LaMg$_4$Sn$_2$ (P4$_2$/mnm) by r²SCAN => DOS(E$_F$) (with SOC) 0.31 per eV per atom
YMgPd$_2$ (P4/mmm) by r²SCAN => ε$_1$ at 633 nm -6.4, Im(ε) at 633 nm 9.4
CaMg$_2$Pt$_2$ (I4/mmm) by r²SCAN => electric field gradient V$_{zz}$ at Ca 2.68 ×10²¹ V/m², Ca-site field-gradient asymmetry parameter 0.00, absolute value of the nuclear quadrupole coupling constant of calcium 2.64 MHz, highest zero-field quadrupole resonance frequency of the Ca nuclei 0.566 MHz, electric field gradient V$_{zz}$ at Mg 0.16 ×10²¹ V/m², Mg-site field-gradient asymmetry parameter 0.00
KTl$_2$Ni$_2$F$_7$ (I4/mmm) by r2SCAN+U => energy above hull (E$_{hull}$) 0.0 meV/atom, crystallographic density D$_x$ 6.46 g/cc, formation energy with SOC -2.311 eV per atom
Sc$_3$PdO (Cmcm) by r²SCAN => average Bader charge of Sc 1.40 e, average Bader charge of Pd -2.44 e, average Bader charge of O -1.56 e
C$_{26}$H$_{22}$CuN$_8$O$_{12}$ (P$\bar{1}$) by r2SCAN+rVV10 => valence band effective density of states N$_v$ at 300 K 5.7e+20 cm⁻³, VB1–VB2 splitting in the spin channel of the VBM 0.10 eV, ΔE to VB top of opposite spin 0.14 eV
Ni$_3$PaO$_6$ (R3) by r2SCAN+U => mean Bader atomic volume of nickel 8.5 Å3, mean Bader atomic volume of protactinium 15.5 Å3, mean Bader atomic volume of oxygen 11.5 Å3
Rb$_4$CePm$_3$S$_8$ (R$\bar{3}$m) by r2SCAN+rVV10 => total magnetization excluding the 4f moments of promethium 1 μB per formula unit, magnetization excluding the Pm 4f moments 0.025 T